DFT results

reaction Hdmpd* → dmpd* + H* on Ru(0001), Hdmpd: 2,4-dimethyl-1,3-pentadiene, dmpd: 2,4-dimethylpentadienyl
functional: rev-vdW-DF2
remark: this method missed its lab check
Ea from the adsorbed reactant: 0.43 eV
transition-state energy referenced to the vapor-phase reactant: -2.10 eV

C2H5* → CH3CH* + H* on the Si-terminated Mo3Si(110) surface
functional: rev-vdW-DF2
remark: this method missed its lab check
Ea from the adsorbed reactant: 0.85 eV

surface reaction Al(CH3CH(CH2)CH3)Cl(ads) → AlCl(ads) + CH3CH(CH2)CH3(ads) on IrAl(110) with Al/Ir termination
functional: RPBE//rev-vdW-DF2
Ea from the adsorbed reactant: 0.87 eV

SiCl2N(CH3)2(a) → N(CH3)2(a) + SiCl2(a) at the Si-terminated WSi2(112) surface, tetragonal polymorph
functional: RPBE//rev-vdW-DF2
Ea from the adsorbed reactant: 0.15 eV